{"compound": "tetragonal CSe2", "space_group": "No. 136", "system": "at 4 GPa, started as P41212", "method": "RPA@r2SCAN", "enthalpy relative to the P42/mnm structure [meV/atom]": 8.84}
{"compound": "orthorhombic CTe2", "space_group": "No. 64", "system": "at 2 GPa", "method": "HISS", "remark": "doubtful: it includes the strain energy of another functional's geometry", "enthalpy relative to the P42/mnm structure [meV/atom]": -35.40}
{"compound": "orthorhombic CS2", "space_group": "No. 60", "system": "at 2 GPa", "method": "DFT-LDA", "enthalpy relative to the P42/mnm structure [meV/atom]": -13.37}